At the r2SCAN+rVV10 level, one Xe atom in fluorosilicate glass (SiOF) with 7% F (modelled as Si36F8O68) (at one cell's bottleneck, in a ring of 10 Si and 10 O atoms, centred 1.17 Å from the nearest atom of the undisturbed glass, closest contact Xe to F 2.80 Å) (remark: not checked against measurements; the glass is a bond-switching model) shows a barrier to permeation (highest point of the easiest path through the glass, relative to the free gas) of 1.82 eV, a barrier to diffusion (highest point of the easiest path through the glass, relative to the lowest site) of 2.11 eV and a zero-point correction to the barrier to permeation of 0.01 eV. At the r2SCAN+rVV10 level, one Ne atom in PSG with a cation fraction P/(P + Si) of 1/9 (model Si<sub>32</sub>P<sub>4</sub>O<sub>74</sub>) (at the migration bottleneck of one glass model, inside a ring with 6 Si and 6 O members, centred 2.25 Å from the nearest atom before gas insertion, tightest contact 2.46 Å from guest Ne to host O) (remark: not checked against measurements; the glass is a bond-switching model; the top is approximate, as no saddle converged) shows a barrier to permeation (highest point of the easiest path through the glass, relative to the free gas) of 0.47 eV, a barrier to diffusion (highest point of the easiest path through the glass, relative to the lowest site) of 0.63 eV and a zero-point correction to the barrier to permeation of 0.03 eV. According to rev-vdW-DF2 on r2SCAN+rVV10 geometries, one Xe atom in hydrogenated amorphous silicon carbonitride (SiCN:H) with 39% H (modelled as Si36N22C28H54) (at one cell's bottleneck, in a ring of 12 Si, 5 C and 7 N atoms, centred 1.47 Å from the nearest atom of the undisturbed glass, closest contact Xe to H 2.54 Å) (remark: not checked against measurements; the glass is a bond-switching model) has a barrier to permeation (highest point of the easiest path through the glass, relative to the free gas) of 3.04 eV and a barrier to diffusion (highest point of the easiest path through the glass, relative to the lowest site) of 3.43 eV. At the r2SCAN on r2SCAN+rVV10 geometries level, one NO molecule in carbon-doped oxide (SiCOH) with one CH3 for every three Si (amorphous Si<sub>30</sub>C<sub>10</sub>O<sub>55</sub>H<sub>30</sub> model) (remark: not checked against measurements; the glass is a bond-switching model; the search can miss sites where the gas takes an electron or reacts; in some cells the gas only turns or shifts at the saddle, or the top is approximate, as no saddle converged, or the barrier is only a lower bound for its path) shows a barrier to permeation (highest point of the easiest path through the glass, relative to the free gas, median over 5 cells) of 0.48 eV. According to r2SCAN on r2SCAN+rVV10 geometries, one triplet O2 molecule in densified amorphous SiO2 (at one cell's bottleneck, in a ring of 7 Si and 7 O atoms, centred 1.87 Å from the nearest atom of the undisturbed glass, closest contact O to O 2.36 Å) (remark: not checked against measurements; the glass is a bond-switching model; the search can miss sites where the gas takes an electron or reacts) has a barrier to permeation (highest point of the easiest path through the glass, relative to the free gas) of 2.18 eV and a barrier to diffusion (highest point of the easiest path through the glass, relative to the lowest site) of 1.85 eV. At the PBE0-D3(BJ) on r2SCAN+rVV10 geometries level, one Ne atom in ZrO<sub>2</sub> in non-crystalline form (at the migration bottleneck of one glass model, inside a ring with 5 Zr and 5 O members, centred 1.61 Å from the nearest atom before gas insertion, tightest contact 2.12 Å from guest Ne to host O) (remark: not checked against measurements; a learned potential made the glass; bonds of the glass change) shows a barrier to permeation (highest point of the easiest path through the glass, relative to the free gas) of 3.19 eV and a barrier to diffusion (highest point of the easiest path through the glass, relative to the lowest site) of 2.73 eV. At the rev-vdW-DF2 on r2SCAN+rVV10 geometries level, one H2 molecule in Al<sub>2</sub>SiO<sub>5</sub> in non-crystalline form (at one cell's limiting aperture, a ring window of 3 Al, 3 Si and 6 O atoms, centered 1.74 Å from the closest atom of the undeformed glass, nearest contact H–O 2.06 Å) (remark: not checked against measurements; a learned potential made the glass) shows a barrier to permeation (highest point of the easiest path through the glass, relative to the free gas) of 0.89 eV and a barrier to diffusion (highest point of the easiest path through the glass, relative to the lowest site) of 0.91 eV. At the rev-vdW-DF2 on r2SCAN+rVV10 geometries level, one H2O molecule in Si<sub>4</sub>O<sub>5</sub>N<sub>2</sub> in non-crystalline form (at one cell's limiting aperture, a ring window of 8 Si, 4 N and 4 O atoms, centered 1.59 Å from the closest atom of the undeformed glass, nearest contact H–O 1.38 Å) (remark: not checked against measurements; a learned potential made the glass; for the intact gas, which may also react with the glass) shows a barrier to permeation (highest point of the easiest path through the glass, relative to the free gas) of 1.13 eV and a barrier to diffusion (highest point of the easiest path through the glass, relative to the lowest site) of 1.88 eV. At the r2SCAN+rVV10 level, one Cl2 molecule in OSG network (SiCOH) of composition Si<sub>27</sub>C<sub>18</sub>O<sub>45</sub>H<sub>54</sub> with 1.5 silicon atoms per CH3 group (one amorphous cell, at the diffusion path's bottleneck, nearest atom 1.96 Å from its center in the gas-free matrix, minimum penetrant–matrix distance Cl–H 2.62 Å) (remark: not checked against measurements; the glass is a bond-switching model; for the intact gas, which may also react with the glass; a lower path may be missing) shows a barrier to permeation (highest point of the easiest path through the glass, relative to the free gas) of 0.11 eV, a barrier to diffusion (highest point of the easiest path through the glass, relative to the lowest site) of 0.60 eV and a zero-point correction to the barrier to permeation of 0.03 eV. According to rev-vdW-DF2 on r2SCAN+rVV10 geometries, one N2 molecule in hydrogenated amorphous silicon, with 10% H (modelled as H12Si108) (at one cell's bottleneck, in a ring of 16 Si atoms, centred 1.34 Å from the nearest atom of the undisturbed glass, closest contact N to H 2.07 Å) (remark: not checked against measurements; a learned potential made the glass; for the intact gas, which may also react with the glass) has a barrier to permeation (highest point of the easiest path through the glass, relative to the free gas) of 1.67 eV and a barrier to diffusion (highest point of the easiest path through the glass, relative to the lowest site) of 1.51 eV. According to PBE0-D3(BJ) on r2SCAN+rVV10 geometries, one CO2 molecule in CH<sub>2</sub>-bridged OSG (SiCOH) with CH<sub>2</sub> at 25% of the bridging sites (modeled as Si<sub>32</sub>C<sub>16</sub>O<sub>48</sub>H<sub>32</sub>) (bottleneck of one supercell, Si9C1O8 ring, centered 2.24 Å from the nearest atom of the pristine host, shortest guest–host distance 2.08 Å for O···H) (remark: not checked against measurements; the glass is a bond-switching model; a lower path may be missing) has a barrier to permeation (highest point of the easiest path through the glass, relative to the free gas) of 0.95 eV and a barrier to diffusion (highest point of the easiest path through the glass, relative to the lowest site) of 1.36 eV. According to r2SCAN on r2SCAN+rVV10 geometries, one triplet O2 molecule in a-C:H (36 at.% H, C<sub>96</sub>H<sub>54</sub>) (one amorphous cell, at the diffusion path's bottleneck, nearest atom 1.8 Å from its center in the gas-free matrix, minimum penetrant–matrix distance O–H 1.86 Å) (remark: not checked against measurements; the glass is a bond-switching model; the search can miss sites where the gas takes an electron or reacts; another electronic state may be lower; a lower path may be missing) has a barrier to permeation (highest point of the easiest path through the glass, relative to the free gas) of 1.07 eV and a barrier to diffusion (highest point of the easiest path through the glass, relative to the lowest site) of 1.20 eV.